Computed values

[transition-state theory on r2SCAN+rVV10] hydroxylated low-cristobalite SiO2(101) with 4.9 non-geminal silanols per nm², etch step (*O)3Si(OH) + HF(g) → (*O)2SiF(OH) + *OH (HF breaking the Si-O back bond), 1.63 nm^2 surface supercell (remark: this method missed its lab check on barriers; a higher saddle may lie on the way): log10 of the rate per empty site in s⁻¹ for gas-phase reactant at 1 Torr crossing the barrier at 250 °C = -4.1, log10 of the rate per empty site in s⁻¹ for gas-phase reactant at 1 Torr crossing the barrier at 600 °C = -1.5, lg(k/s⁻¹) at 25 °C, reactant already adsorbed = -9.7, lg(k/s⁻¹) at 250 °C, reactant already adsorbed = -0.2, lg(k/s⁻¹) at 600 °C, reactant already adsorbed = 4.9
[transition-state theory on HSE06-D3(BJ)//r2SCAN+rVV10 with a ωB97M-V cluster correction] Si(111) with a single chlorine atom chemisorbed on each first-layer silicon atom, etch step (*Si)3SiCl + MeOH(g) → (*Si)3Si(OCH3) + HCl(g) (MeOH replacing Cl), supercell cross-section 1.15 nm² (remark: r2SCAN+rVV10 missed its lab check on barriers): log10 reaction rate (s⁻¹ per free site, from gas, 1 Torr, 25 °C) = -26.2, log10 reaction rate (s⁻¹ per free site, from gas, 1 Torr, 250 °C) = -14.7, log10 reaction rate (s⁻¹ per free site, from gas, 1 Torr, 600 °C) = -8.4, log10 of the rate constant in s⁻¹ for passage from the adsorbed state through the TS at 25 °C = -18.1, log10 of the rate constant in s⁻¹ for passage from the adsorbed state through the TS at 250 °C = -5.8
[transition-state theory on ωB97M-V//r2SCAN+rVV10 with a CCSD(T) cluster correction] Cl-covered Si(001)-2×1, reaction SiCl2(g) + Cl* → SiCl3* (insertion in a surface bond) at a surface Ge atom next to Si, 2.36 nm² cell (remark: not checked against measurements): base-10 logarithm of the per-site rate (s⁻¹, per free site) of barrier crossing from the gas at 1 Torr and 400 °C = -0.2, base-10 logarithm of the per-site rate (s⁻¹, per free site) of barrier crossing from the gas at 1 Torr and 600 °C = 0.2, base-10 logarithm of the per-site rate (s⁻¹, per free site) of barrier crossing from the gas at 1 Torr and 800 °C = 0.5, base-10 logarithm of the per-site rate (s⁻¹, per free site) of barrier crossing from the gas at 1 Torr and 1000 °C = 0.7, common logarithm of the rate constant in s⁻¹ for the adsorbed reactant to cross the barrier at 400 °C = 8.7, common logarithm of the rate constant in s⁻¹ for the adsorbed reactant to cross the barrier at 600 °C = 9.4